## ordered Sn0.4Ge0.6 in C2/m, monoclinic
PBE results
average volume per atom: 28.7 Å^3/atom

## InP, (110) slab, around 8 angstroms thick, outermost indium swapped out for yttrium
r2SCAN results
ionization potential (IP): 4.58 eV

## BeCd4Se2Te3 in Cm, monoclinic
PBEsol results
E_form: -0.44 eV atom⁻¹

## Ga2Al2Se5S in Cm
PBEsol results
mean nearest-neighbour (NN) distance of sulfur for a coordination number of 3: 2.444 angstrom
mean nearest-neighbour (NN) distance of selenium for a coordination number of 3: 2.486 angstrom

## MgIn2, (010) film, about 9 Å thick ({001} on the underlying tetragonal axes), with Cd for the outermost In
PBEsol+D3 results
DOS near E_F (about ±0.2 eV): 0.605 states/eV per atom

## MgSn3O4 in P21/m, monoclinic, neutral missing Sn atom (site 3 of 3), 32-atom simulation cell
PBE+D3(BJ) results
mean radial shift ⟨Δr⟩ of the defect's first neighbours (negative if inward): 0.240 angstrom
largest atomic shift in the host crystal: 0.314 angstrom

## Ge3SSeTe in Cm, (010) surface, 10.0 Å film
PBE results
E_vac − E_CBM: 4.25 eV

## GeBi2Te4 in R-3m, rhombohedral, ultrathin sheet, 2 monolayers
r2SCAN+rVV10 results
calculated lowest direct band-gap energy E_dir: 0.850 eV
experimental value: bulk GeBi2Te4 (R-3m): optical gap = 0.23 eV (298 K)